Computed values

fcc Cu Σ5 (001) twist grain boundary containing In, 1 solute atom per 0.64 nm²
functional: r2SCAN meta-GGA
remark: not checked against measurements
free-surface segregation energy from a substitutional site in bulk Cu (negative if bound) (solute at its most stable site on either fracture surface): -1.27 eV